According to PBEsol+DMFT, In incorporated on the Al sublattice in LiMoOsAl [F-43m, cubic] (1 out of 8) has a largest long-lived d-shell local moment in the paramagnetic state of 0.072 μ_B and a maximum instantaneous local moment of a d shell of 1.750 μ_B.
According to DFT (LDA), K2CdGeSe4 [I-42m, tetragonal] has a computed energy band gap of 1.76 eV.
According to DFT-r2SCAN, Rb2ZrCl4Br2 [C2/m, monoclinic] (remark: doubtful) has a hole effective mass (harmonic mean over directions) of 1.678 m₀.
At the DFT-PBEsol level, O incorporated on the F sublattice (site 2 of 6) in Ag3SbF12 [P-1, triclinic] (1 out of 24) shows a total spin magnetic moment of the cell of 1 μ_B and a maximum atom-resolved spin moment of 0.464 μ_B.
At the sX-LDA level, the (111) surface of Rb2PdF6 [Fm-3m] (19.8 Å film) shows an ionization energy of 9.86 eV.
At the DFT-r2SCAN level, the LaNi2Zn5(010) surface [Immm, orthorhombic] (10.8 Å thin film) shows a DOS within ~0.2 eV of E_F of 0.501 states/eV per atom.
According to PET-OMat-S (machine-learned potential), Ru2Ir2Co [Immm, orthorhombic] has a mean atomic volume of 13.5 A^3/atom.
According to DFT-PBEsol, Mn6GeSn [Pm-3, cubic] has a net magnetization of 0.78 μB/atom.